Simulation summary

Rb6BiAs (P4/mmm)
functional: DFT (LDA)
shear modulus (Hill average): 9.90 GPa
Young's modulus (Hill average): 25.42 GPa
elastic constant C11: 37.83 GPa
elastic constant C12: 4.07 GPa
elastic constant C13: 17.00 GPa

tetragonal Zn3SeTe2 (I-4m2)
functional: DFT-r2SCAN
shear modulus (Hill average): 27.15 GPa
Young's modulus (Hill average): 69.80 GPa
elastic constant C11: 97.79 GPa
elastic constant C12: 23.69 GPa
elastic constant C13: 42.54 GPa

bcc K
functional: BLYP
remark: doubtful: the pseudopotential, basis or grid may have caused an error
shear modulus (Hill average): 2.18 GPa
Young's modulus (Hill average): 5.81 GPa
elastic constant C11: 7.21 GPa
elastic constant C12: 5.28 GPa
elastic constant C44: 3.71 GPa
expt.: shear modulus = 1.3 GPa (bcc), Young's modulus = 3.52 GPa, C11 = 3.7 GPa (cubic, single crystal, 295 K), C12 = 3.14 GPa (bcc, single crystal, 298 K), C44 = 1.88 GPa (cubic, single crystal, 295 K)

Cu4Br3Cl (Pm-3m)
functional: DFT-PBE
shear modulus (Hill average): 9.94 GPa
Young's modulus (Hill average): 28.04 GPa
elastic constant C11: 61.95 GPa
elastic constant C12: 47.90 GPa
elastic constant C44: 12.53 GPa
Poisson's ratio (Hill average): 0.411